Simulation summary

IrAsSe (space group #29), conduction-band electrons by HSE06 + SOC → max. power factor/τ (T = 300 K) 5.7 ×10¹⁰ W/(m K² s), max. power factor/τ (T = 600 K) 20 ×10¹⁰ W/(m K² s), max. power factor/τ (T = 900 K) 39 ×10¹⁰ W/(m K² s)
TbTaO4 (space group #13) by r2SCAN meta-GGA → static dielectric constant κ 15.4